First-principles data

Formula	Symmetry	Theory	Result
Ir-Ga compound IrGa₂	No. 63	r²SCAN	unscreened plasma energy of free electrons 4.49 eV; least unscreened plasma energy over polarisations 2.54 eV; lowest plasmon 18.01 eV; sunlight absorbed by an opaque piece 51 %; daylight through a 10 nm film 31 %; width of hyperbolic range 0.37 eV
nickel copper germanide (Ni₁₅CuGe₄)	No. 123	r²SCAN	electrons per atom (filled shells, Ge 4p) 3.1; band centre from the Fermi level (filled shells, Ge 4p) -4.98 eV